Computed values

At the r2SCAN+rVV10 level, vanadium-site manganese in MgV$_2$O$_4$ (I4$_1$/amd) (1 in 8) (remark: not the ground state) shows a density of states within about 0.4 eV of the Fermi level of 0.289 states/eV per atom, a spin polarisation near the Fermi level of 99.62 %, a net spin moment of the cell of 18 μB and a largest spin moment on one atom of 3.822 μB. According to PBEsol, Zn substituting for Al (13-fold site) in Mn3Al9Si (P63/mmc) (1 in 18) (remark: doubtful: the moment doesn't fit the electron count, so bands are partly filled on this k-mesh) has a net spin moment of the cell of 4.003 μB and a largest spin moment on one atom of 1.081 μB. According to r2SCAN+SOC, a neutral Sn-on-As antisite in Ta4SnC2As (P-6m2) (32-atom cell) has a density of states within about 0.4 eV of the Fermi level of 0.368 states/eV per atom. At the r2SCAN+rVV10 level, tin-site indium (site 1 of 2) in Sn$_2$GeSi$_{11}$ (Cm) (1 in 6) (remark: doubtful) shows a net spin moment of the cell of 0.336 μB and a largest spin moment on one atom of 0.032 μB. According to HSE06, Hf4TiW (Amm2) has a density of states within about 0.4 eV of the Fermi level of 0.817 states/eV per atom and an energy of mixing from Ti5W and Hf5W in the Cmmm structure of 44.48 meV/atom. At the r²SCAN level, CuAgCr$_2$Sn$_2$Se$_8$ (Imm2) shows a volume of 23.0 Å³ per atom. At the r²SCAN level, Hf$_2$CrSi$_2$ (P4/mbm) shows a volume of 15.9 Å³ per atom. According to PET-OMat-S (machine-learned potential), Pu$_4$SbP$_3$ (Pm$\bar{3}$m) has a shear modulus (Hill average) of 43.66 GPa, a Young's modulus (Hill average) of 107.8 GPa, a highest zone-centre vibration of the computed cell of 205.2 cm⁻¹, an energy of mixing from PuSb and PuP in the Fm-3m structure of 118.4 meV/atom, a Poisson's ratio (Hill average) of 0.234 and a longitudinal speed of sound in a polycrystal of 3.551 km/s. At the r²SCAN level, Ti$_5$ZnSb$_2$(101) surface (I4/mcm) (9.2 Å film) shows a mean distance to the nearest neighbour of 2.692 Å, a distance between the film's outermost nuclei of 7.856 Å and a shortest distance between two atoms of 2.543 Å. According to rMS-RPBEl, the (010) surface of Al2SSe2 (Imm2) (11.3 Å film) (remark: doubtful: it includes the strain energy of another functional's geometry) has a surface energy of 0.42 J/m². According to HSE06, a neutral Cu interstitial in GaAl3B2P6 (C2) (36-atom cell) has a calculated widest gap near the Fermi level of 1.220 eV and a calculated gap between filled and empty levels of 0.000 eV. According to HSE06, a neutral vacancy on the tellurium sublattice (next to 5 Pb and 1 Sn) in Pb$_3$SnTe$_4$ (Cmmm) (32-atom cell, from the pure elements) (remark: doubtful: it includes the strain energy of another functional's geometry) has a formation energy of 2.32 eV. At the HLE17 level, bismuth-site antimony in Pt$_2$Bi$_3$Te (P$\bar{3}$) (1 in 18) shows a density of states within about 0.4 eV of the Fermi level of 0.466 states/eV per atom. According to r2SCAN+SOC, Pt$_8$Pd(110) surface (I4/mmm) (11.7 Å film) (remark: doubtful: it includes the strain energy of another functional's geometry) has a surface energy of 2.06 J/m². At the HSE06 level, a neutral Cd vacancy (site 3 of 3) in Mg2Cd5HgTe8 (Cm) (32-atom cell) shows a calculated widest gap near the Fermi level of 1.595 eV and a calculated gap between filled and empty levels of 0.000 eV. At the PBEsol level, titanium-site antimony in karrooite (magnesium dititanate) (Cmcm) (1 in 12) shows a substitution energy of 6.36 eV. At the HSE06 level, the (010) surface of PtAu5 (Cmmm) (6.0 Å film) shows a density of states within about 0.2 eV of the Fermi level of 0.220 states/eV per atom. According to HSE06, HgAlGaTe$_2$Se$_2$ (P1) has a volume of 29.6 Å³ per atom. According to PBEsol, Zr$_2$Co$_3$Si$_4$(110) surface (Cmce) (7.2 Å film) has a surface energy of 2.48 J/m². At the MACE-MPA-0 (machine-learned potential) level, Ni$_6$InGaN (F$\bar{4}$3m) shows a shear modulus (Hill average) of 50.74 GPa, a Young's modulus (Hill average) of 137.2 GPa, a highest zone-centre vibration of the computed cell of 523.1 cm⁻¹, an energy of mixing from Ni6In2N and Ni6Ga2N in the Fm-3m structure of 14.33 meV/atom, a Poisson's ratio (Hill average) of 0.352 and a longitudinal speed of sound in a polycrystal of 5.061 km/s. At the HSE06 level, ThNiSi(110) surface (I4$_1$md) (10.0 Å film) shows a density of states within about 0.2 eV of the Fermi level of 0.608 states/eV per atom. At the mBEEF level, NiAu$_4$(110) surface (I4/m) (13.4 Å film) shows a work function of 5.24 eV. At the r²SCAN level, palladium-site gold (9-fold site) in BaPd$_5$Ga$_2$ (Immm) (1 in 20) shows a density of states within about 0.4 eV of the Fermi level of 0.330 states/eV per atom. According to r²SCAN, a (100) slab of Ti$_2$In$_5$ (about 10 Å thick, with Cd for the outermost In) (remark: doubtful) has a work function of 4.18 eV. According to SevenNet-0 (machine-learned potential), Ti$_3$NSe(110) surface (Cmcm) (12.2 Å film) has a surface energy of 1.55 J/m². According to LDA, AlGa3S4I4 (Cm) has an electron effective mass of 0.32 electron masses. According to SOGGA, a neutral Sr interstitial in SrZn3Ga9 (P-1) (26-atom cell) (remark: doubtful: a label or description may not fit the structure that was computed) has a density of states within about 0.4 eV of the Fermi level of 0.334 states/eV per atom. According to r²SCAN, Nb substituting for Ta (site 1 of 2) in TiTa2WN4 (P3m1) (1 in 8) has a density of states within about 0.4 eV of the Fermi level of 0.242 states/eV per atom. At the sX-LDA level, a neutral vacancy on the selenium sublattice (site 4 of 6) in Hg$_4$SiSe$_6$ (Cc) (44-atom cell) shows a calculated widest gap near the Fermi level of 0.990 eV and a calculated gap between filled and empty levels of 0.990 eV. According to PBEsol, the (100) surface of CaZrIr2Al (I-4m2) (6.3 Å film) has a surface energy of 1.53 J/m². According to LDA, arsenic-site bismuth (site 3 of 3) in InGa$_7$P$_2$As$_6$ (Cmm2) (1 in 12) has a calculated gap between filled and empty levels of 0.066 eV. According to mTASK, Mn$_3$Al$_2$B$_2$ (Cmmm) has a density of states within about 0.2 eV of the Fermi level of 0.364 states/eV per atom, a spin polarisation near the Fermi level of -21.09 % and a largest spin moment on one atom of 3.297 μB.